Calculated properties

compound, case, method, remark, "net GPC (Al, 300 °C) [atoms/nm²]", "net GPC (Ni, 300 °C) [atoms/nm²]"
NiAl thermal ALD (Ni(CO)4/purge/Al(CH3CH(CH2)CH3)3/purge) on Al-terminated NiAl(100), "doses: 10 Pa for 2 s then 100 Pa for 10 s, with 5 s purges", a mean-field microkinetic model on RPBE//rev-vdW-DF2 (worse than guessing on published processes), "this model missed its lab check; growth from the precursor alone may be false; the model has no sink for the precursor's carbon, so any that stays limits growth; saturation is unsure, as dense layers rebuild the surface; unlimited, CVD-like growth from an endless supply of gas, off the film's composition, with solid C favoured; the precursor alone deposits more if its residues can form a compound", 0.12, 0.68